Simulation summary

- OCCHCO on Ru(10-11): r²SCAN+rVV10//rev-vdW-DF2 (remark: the same calculation in rev-vdW-DF2 missed its lab check) formation energy (against H2O(g), CH4(g) and H2(g)) 2.92 eV
- substitutional F at the O site in a-InGaZnO with In:Ga:Zn = 4:1:1, original O coordination: 1 Ga at 2.00 Å, 1 Zn at 2.07 Å, 2 In at 2.27 and 2.30 Å, electron chemical potential at the CBM, referred to half a molecule each of F2 and O2: DFT (r2SCAN) (remark: a learned potential made the glass; not checked against measurements; one site in one model) formation energy (charge +1) -1.86 eV
- PtF adsorbed on Si-terminated PtSi(011) (axes b < a < c): RPBE//rev-vdW-DF2 (remark: the same calculation in rev-vdW-DF2 missed its lab check; some starts fell apart, so it may be short-lived) formation energy (against Pt(s), HF(g) and H2(g)) 0.08 eV
- F_O in low-density a-InGaZnO4 (5.53 g/cm³), on the site of the oxygen atom that had bonds of 1.81, 1.92 and 2.13 Å to Ga, Zn and In, E_F at the bottom of the conduction band, with respect to ½F2 and ½O2: DD-PBE0 (remark: a learned potential made the glass; not checked against measurements; one site in one model) formation energy (charge +1) 0.08 eV, formation energy (charge -1) -0.22 eV